1. K2MgBr2Cl2 (#139): DFT-r2SCAN effective mass of electrons 0.38 m0
2. LuCuAl4Ge2 (R-3m): PET-OMat-S (machine-learned potential) volume 19 A^3/atom
3. ScGa2AlN4 (#82): SevenNet-l3i5 (machine-learned potential) ΔHf -1.0 eV atom⁻¹
4. CoNi4 (I4/m): DFT (LDA) bulk elastic modulus 258 GPa
5. ScAsRu2O6 (C2/m): PBEsol+DMFT theoretical band gap 0.0 eV
6. CuIn6Sb2 (#189): DFT (LDA) (remark: doubtful) near-Fermi-level density of states (DOS, window half-width ≈ 0.2 eV) 0.484 states/eV per atom
7. SrPdPb3 (#107), constrained to the SrPdSn3 lattice: DFT-r2SCAN bulk elastic modulus 85 GPa
8. Cu4Al2InBS8 (#5), (001) plane strained biaxially by +1%: PET-OMAD-S (machine-learned potential) strain energy 1.611 meV/atom, avg. in-plane stress (+ = tension) 1.479 GPa